Relaxed structures from a DFT study of an N vacancy near the interface of Al2SiO5 on GaN(0001)

They can include metastable forms and reference structures, such as a clean host or a free molecule. Learned potentials proposed many of the starting structures, and made any amorphous part.

A reaction's end (Al30Ga75H5N74O76Si15, charge +2), relaxed in HSE06:
275
Lattice="11.4785 0 0 -0.4415 11.47 0 0.5053 -0.5656 23.5528" pbc="T T T"
N 3.588 0.931 0.046
N 7.242 8.607 0.05
N 0.468 1.674 0.064
N 2.696 3.97 0.092
N 8.075 5.56 0.08
N 10.284 7.851 0.07
N 0.997 10.142 0.055
N 9.38 10.876 0.075
Ga 8.464 0.735 0.481
Ga 5.391 1.502 0.481
Ga 7.576 3.741 0.531
Ga 3.636 7.535 0.512
Ga 5.859 9.838 0.541
Ga 10.681 3.016 0.629
Ga 4.51 4.522 0.565
Ga 1.415 5.305 0.615
Ga 9.875 6.011 0.603
Ga 6.697 6.83 0.617
Ga 0.584 8.333 0.645
Ga 2.82 10.559 0.577
Ga 2.239 2.203 0.678
Ga 8.939 9.086 0.716
Ga -0.337 11.388 0.697
N 8.476 0.696 2.473
N 5.404 1.453 2.484
N 7.603 3.749 2.508
N 4.511 4.507 2.545
N 3.615 7.559 2.529
N 5.858 9.883 2.52
N 2.289 2.204 2.621
N 10.684 2.991 2.583
N 1.422 5.307 2.575
N 9.826 6.046 2.57
N 6.725 6.814 2.584
N 0.56 8.333 2.588
N 8.95 9.105 2.64
N 2.76 10.626 2.581
N -0.353 11.386 2.623
Ga 6.729 0.186 3.139
Ga 3.651 0.952 3.138
Ga 5.842 3.249 3.131
Ga 4.102 9.325 3.114
Ga 0.51 1.709 3.214
Ga 8.908 2.477 3.157
Ga 2.751 4.022 3.16
Ga 11.141 4.774 3.199
Ga 8.049 5.53 3.169
Ga 4.95 6.292 3.154
Ga 1.884 7.066 3.218
Ga 10.272 7.817 3.22
Ga 7.164 8.592 3.19
Ga 0.979 10.115 3.181
Ga 9.346 10.903 3.209
N 6.737 0.174 5.11
N 8.916 2.469 5.123
N 5.841 3.255 5.099
N 2.743 4.022 5.128
N 8.051 5.532 5.137
N 4.948 6.296 5.129
N 4.092 9.339 5.124
N 3.635 0.965 5.193
N 0.512 1.7 5.168
N 11.145 4.765 5.154
N 1.871 7.076 5.179
N 10.274 7.836 5.18
N 7.16 8.597 5.155
N 0.974 10.125 5.169
N 9.37 10.894 5.166
Ga 2.756 10.596 5.534
Ga 5.469 1.485 5.705
Ga 2.245 2.281 5.728
Ga 11.565 -0.075 5.811
Ga 8.495 0.696 5.78
Ga 10.67 2.99 5.773
Ga 7.602 3.749 5.757
Ga 4.511 4.516 5.753
Ga 1.424 5.286 5.783
Ga 9.818 6.04 5.763
Ga 6.712 6.802 5.754
Ga 3.645 7.557 5.778
Ga 0.555 8.34 5.814
Ga 8.928 9.103 5.78
Ga 5.847 9.87 5.768
Ga 3.56 0.744 7.689
N 8.485 0.687 7.734
N 5.361 1.433 7.671
N 2.287 2.188 7.719
N 10.691 2.974 7.728
N 7.577 3.718 7.715
N 4.494 4.5 7.712
N 1.442 5.266 7.736
N 9.833 6.038 7.709
N 6.699 6.797 7.712
N 3.637 7.579 7.737
N 8.932 9.1 7.741
N 5.818 9.872 7.734
N 11.57 -0.09 7.787
N 0.598 8.388 7.78
Ga 6.707 0.203 8.343
Ga 8.046 5.522 8.297
Ga 0.515 1.706 8.393
Ga 8.928 2.477 8.371
Ga 5.794 3.225 8.364
Ga 2.758 3.983 8.389
Ga 11.15 4.756 8.352
Ga 4.954 6.253 8.397
Ga 1.887 7.043 8.397
Ga 10.265 7.818 8.352
Ga 7.173 8.564 8.36
Ga 9.326 10.873 8.425
Ga 4.188 9.227 8.495
Ga 0.879 10.131 8.546
H 3.673 0.631 9.713
N 8.065 5.538 10.219
N 6.709 0.225 10.258
N 8.945 2.488 10.327
N 5.801 3.238 10.309
N 11.163 4.747 10.297
N 4.933 6.239 10.35
N 1.887 7.039 10.319
N 10.298 7.806 10.279
N 7.133 8.566 10.297
N 0.505 1.688 10.351
N 2.737 3.984 10.355
N 4.066 9.29 10.397
N 9.312 10.858 10.397
N 0.985 10.162 10.502
N 3.635 0.854 10.703
Ga 9.822 6.028 10.844
Ga 2.252 2.223 10.945
Ga 7.593 3.789 10.854
Ga 6.716 6.765 10.887
Ga 5.864 9.889 10.924
Ga 8.444 0.718 10.969
Ga 5.46 1.462 11.021
Ga 10.689 3.008 10.987
Ga 1.419 5.284 10.974
Ga 0.558 8.287 10.952
Ga 8.909 9.014 10.997
Ga 11.472 -0.049 11.075
Ga 4.495 4.486 11.063
Ga 3.625 7.471 11.125
Ga 2.794 10.474 11.283
H 9.033 8.659 12.478
O 5.997 10.422 12.609
O 7.579 3.834 12.697
O 9.787 5.688 12.681
O 6.837 6.397 12.664
O 0.934 8.212 12.737
O 8.359 1.092 12.829
O 5.487 1.836 12.845
O 2.207 2.13 12.787
O 11.088 0.38 12.908
O 11.086 3.16 12.88
O 4.151 4.136 12.924
O 1.156 5.448 12.862
O 3.543 7.013 12.881
O 3.314 10.173 12.986
Al 7.145 2.279 13.446
Al 11.103 4.833 13.509
Al 8.197 5.438 13.506
Al 0.597 1.794 13.552
Al 3.863 2.216 13.63
Al 2.156 6.6 13.822
Al 9.496 0.174 13.896
O 8.128 10.084 13.996
Si 6.44 10.084 14.092
Si 0.531 8.799 14.186
Al 6.337 7.027 14.269
Si 2.861 10.706 14.428
Si 4.277 4.732 14.461
O 5.921 8.64 14.55
O 10.472 8.838 14.469
O 1.3 10.183 14.482
O 3.468 0.807 14.553
O 8.106 7.021 14.611
O 8.839 4.473 14.834
O 5.562 5.573 14.827
Al 8.815 8.62 14.854
O 7.156 2.408 15.113
O 4.08 3.218 15.149
O 2.959 5.487 15.117
O 1.156 7.519 15.059
O 6.472 -0.303 15.18
O 0.791 1.747 15.216
O 11.22 5.253 15.28
O 9.732 0.757 15.462
O 3.548 10.257 15.89
Si 9.789 4.761 16.038
Al 0.106 6.765 16.441
O 8.587 9.235 16.41
Al 1.089 0.856 16.6
Si 6.698 2.443 16.602
Al 5.618 -0.368 16.675
Al 3.654 2.434 16.806
O 5.327 1.533 16.851
O 10.119 3.387 16.877
O 9.697 6.125 16.948
O 0.787 10.617 16.919
Al 9.503 1.34 17.019
O 1.789 3.522 17.024
Al 2.786 5.061 17.001
O 6.63 3.897 17.238
O 2.723 1.003 17.297
O 1.471 6.204 17.428
O 11.173 8.181 17.372
Al 2.663 10.655 17.429
O 7.797 1.614 17.552
Al 0.239 3.255 17.731
O 3.894 6.628 17.714
O 4.037 3.921 17.762
O 6.705 6.791 17.752
Si 8.142 9.703 17.833
O 6.532 10.14 17.778
O 11.311 1.399 17.895
Si 0.399 9.439 17.983
O 9.38 -0.283 18.22
Al 8.431 6.742 18.227
O 2.027 9.071 18.217
O 4.22 10.83 18.24
Si 5.32 6.915 18.544
Al 2.417 7.345 18.462
Al 5.59 4.107 18.61
O 8.451 8.449 18.819
O 11.322 4.108 19.193
Al 5.447 10.076 19.235
O 11.239 10.191 19.224
Al 10.753 0.147 19.259
O 8.834 5.321 19.269
O 4.966 8.317 19.305
Al 7.542 1.733 19.404
O 9.162 2.555 19.486
O 5.386 5.602 19.57
O 6.201 2.826 19.652
Si 9.761 4.104 19.675
O 7.107 0.08 19.977
O 2.075 6.977 20.063
O 10.686 0.907 20.905
O 5.356 10.034 21.096
O 1.747 -0.365 21.321
O 1.42 2.575 21.316
O 10.119 3.835 21.305
O 2.328 4.731 21.316
O 9.397 7.305 21.31
O 7.655 1.973 21.358
O 4.61 2.615 21.429
O 6.354 7.5 21.364
O 2.935 9.055 21.388
O 8.044 9.854 21.361
Al 9.434 2.155 21.519
Si 6.238 2.938 21.51
O 6.69 4.48 21.515
Al 5.666 5.879 21.508
O 0.308 6.04 21.488
Si 2.41 6.359 21.501
O 4.048 6.684 21.524
Al 4.613 8.438 21.517
O 0.238 8.656 21.473
Si 6.763 10.804 21.483
Al 0.463 4.239 21.56
Al 7.935 8.136 21.696
Al 0.83 1 21.755
Al 3.051 3.212 21.792
Si 1.524 9.599 21.825
Si 10.881 7.323 21.864
H 4.04 0.366 22.58
H 8.544 5.009 22.614
H 9.883 10.227 22.611
N 7.183 -0.339 23.261
N 9.467 1.94 23.424
N 6.316 2.696 23.427
N 2.315 6.527 23.378
N 11.691 4.179 23.514
N 5.478 5.721 23.539
N 4.633 8.745 23.51
